First-principles data

Ag1 B1 C4 N4 (P-43m, #215), substitutional Te on the B site (Te_B), 1 of 4 replaced
functional: HSE
⟨d_NN⟩ (dopant site, 4-fold coordination): 2.234 Å
relative change in mean atomic volume: 3.822 %

LaYP2 (R-3m)
functional: r²SCAN-L
electronic density of states near the Fermi level (within about 0.4 eV): 0.101 states/eV per atom

W3B2 (P4/mbm)
functional: GGA-PBEsol
C33: 553.0 GPa
C44: 231.0 GPa
ν_H: 0.269
longitudinal wave velocity of the polycrystalline aggregate: 6.013 km/s
isotropic aggregate V_S: 3.379 km/s
Debye temperature from elastic constants: 497.9 K

Mg5Pt6Al (Immm), Fe substituting for Pt (13-fold site), 1 in 12
functional: rev-vdW-DF2
remark: doubtful: it includes the strain energy of another functional's geometry
substitution energy E_sub: 2.25 eV

Sr2NiGe2 (C2/m), neutral Ni vacancy, 30-atom cell
functional: HISS
electronic density of states near the Fermi level (within about 0.4 eV): 0.419 states/eV per atom

Li2 O1 (P42/mnm, #136), (001) facet, 4.6 Å thin film
functional: r²SCAN+D4
remark: doubtful: it includes the strain energy of another functional's geometry
E_surf: 1.43 J m⁻²

MgAlGaSe2Te2 (C2)
functional: DD-r²SCANH
computed energy gap: 2.92 eV

La1 Mn1 O6 Sb1 (P312, #149)
functional: HISS
computed widest DOS gap near the Fermi level E_F: 4.866 eV
computed ε(lowest unoccupied) − ε(highest occupied): 4.866 eV
maximum spin magnetic moment on a single atom: 2.799 μ_B

Ge1 P2 Se3 Y6 (P-1, #2), neutral Se self-interstitial (Se_i), cell size N_atoms = 36
functional: GGA-PBEsol
remark: doubtful: it relaxed to a cell whose proportions differ from the given one's by over 8%
electronic density of states near the Fermi level (within about 0.4 eV): 0.299 states/eV per atom

Fe3C (P6322), neutral B interstitial, 24-atom cell, from the pure elements
functional: PET-OMat-S (machine-learned potential)
E_f: 0.88 eV

Hg2 S3 Te1 Zn2 (Pm, #6), substitutional Sb on the S site (Sb_S) (site 3 of 6), 1 of 12 replaced
functional: SevenNet-l3i5 (machine-learned potential)
substitution energy E_sub: 0.94 eV

Al2 Pd1 Ti3 (Cmmm, #65)
functional: HSE
electronic density of states near the Fermi level (within about 0.4 eV): 0.699 states/eV per atom

Ag4 Ca2 Ga3 Zn1 (C222, #21), substitutional Ge on the Ga site (Ge_Ga) (4-fold site), 1 of 9 replaced
functional: r²SCAN
electronic density of states near the Fermi level (within about 0.4 eV): 0.435 states/eV per atom

Co6 Ta3 W1 (P1, #1)
functional: r²SCAN
cell volume per atom: 12.9 Å³ per atom

Ba2 Ge1 Mg2 Si1 (Pmc21, #26)
functional: r²SCAN
cell volume per atom: 28.1 Å³ per atom

2H-WS2 (P63/mmc, #194), substitutional Sn on the S site (Sn_S), 1 of 16 replaced
functional: r²SCAN+D3(BJ)
unit-cell parameter a: 3.164 Å
unit-cell edge length c: 12.93 Å
⟨d_NN⟩ (dopant site, 3-fold coordination): 2.959 Å
relative change in mean atomic volume: 3.941 %